Simulation summary

formula & symmetry & system & expt. & functional & remark & result \\
\hline
Ta6Nb5 & C2/m, No. 12 & (100)-oriented surface, 17.6 Å film & - & DFT-PBEsol & - & calculated band gap 0.0 eV \\
K2SrCd2O4 & C2/m, No. 12 & Rb on the K site, 1 in 6 & - & DFT (LDA) & doubtful: it includes the strain energy of another functional's geometry & substitution energy 0.2 eV \\
SrAg2GaSn & Imm2, No. 44 & - & - & DFT-r2SCAN & - & density of states within about 0.4 eV of the Fermi level 0.398 states/eV per atom \\
Ga4N3As & Pm, No. 6 & neutral As vacancy (site 1 of 2), 32-atom cell & - & WC & - & density of states within about 0.4 eV of the Fermi level 0.070 states/eV per atom \\
NiAuSn4 & P4/mmm, No. 123 & - & - & DFT-PBEsol & without LO-TO splitting & top optical phonon 160 cm⁻¹ \\
Ni3AgSn2Bi & Cm, No. 8 & (010)-oriented surface, 10.4 Å film & - & HISS & - & work function 4.6 eV \\
Hf3V & Fm-3m & - & - & DFT-r2SCAN & doubtful: the run may have ended in a false, metastable or unconverged electronic or spin state & net moment 0.0 μB per atom \\
MgLa2NbO6 & R-3 & (11-20) surface, 8.6 Å film & - & r2SCAN+rVV10 & - & work function 3.4 eV \\
La4HfAs5 & I4, No. 79 & - & - & vdW-DF-C09 & - & density of states within about 0.4 eV of the Fermi level 0.261 states/eV per atom \\
FeIr3 & P4/mmm, No. 123 & Pd on the Fe site, 1 in 8 & - & DFT-HSE06 & doubtful & substitution energy 1.3 eV \\
La6PtSe5 & C2/m, No. 12 & (010)-oriented surface, 12.8 Å film & - & PET-OMat-S (machine-learned potential) & - & surface energy 0.7 J/m² \\
GaSnTe & R-3m, No. 166 & 2D sheet, 1 layer & - & r2SCAN+D3(BJ) & - & energy of formation -0.2 eV per atom \\
Sb5Se8 & F-43m & (001) surface, 17.5 Å film & - & DFT-PBEsol & doubtful: the cells may differ in a second way, such as a distortion that only some of them made, so their differences needn't come from the stated change & work function 4.8 eV \\
Sc4ZrNi5 & P4/mmm & - & - & MACE-MPA-0 (machine-learned potential) & - & elastic constant C44 38.92 GPa; Poisson's ratio (Hill average) 0.326; longitudinal speed of sound in a polycrystal 5.342 km/s; transverse speed of sound in a polycrystal 2.716 km/s; elastic Debye temperature 357.9 K \\
LiZnCl3 & C2/m, No. 12 & neutral Cl interstitial, 30-atom cell & - & r2SCAN+D4 & - & net spin moment of the cell 1 μB; largest spin moment on one atom 0.473 μB \\
BaPdGe & P2_13, No. 198 & (001)-oriented surface, 13.5 Å film & - & HISS & - & work function 3.0 eV \\
CsAu2As & Cmcm & - & - & N12 & - & energy of formation -0.3 eV per atom \\
CuNiAl3 & Cmcm, No. 63 & - & - & OFR2 & doubtful: the cell and its end members may not have kept one structure & energy of mixing from Ni2Al3 and Cu2Al3 in the I4/mmm structure 24.66 meV/atom \\
Hf2ZrTi2S10 & P3m1, No. 156 & In on the Ti site (site 1 of 2), 1 in 6 & - & r2SCAN+rVV10 & - & substitution energy 3.6 eV \\
h-boron nitride & - & - & band gap = 6.5 eV (hexagonal, approximate value) & DFT-HSE06 & - & calculated band gap 5.5 eV \\
NaLi2CrO4 & I-42m, No. 121 & - & - & r2SCAN+rVV10 & - & largest spin moment on one atom 0.839 μB \\
TaNb4Ga3 & C2/c & - & - & DFT-HSE06 & - & density of states within about 0.4 eV of the Fermi level 0.468 states/eV per atom \\
hexagonal chromium disilicide & - & Mn on the Si site, 1 in 18 & - & DFT-PBEsol & doubtful: the moment doesn't fit the electron count, so bands are partly filled on this k-mesh & net spin moment of the cell 3.295 μB; largest spin moment on one atom 2.748 μB \\
MnCoGa2 & I4/mmm, No. 139 & - & - & PBEsol+DMFT & - & largest lasting moment of a d shell in the paramagnet 2.597 μB; largest instantaneous moment of a d shell 2.951 μB \\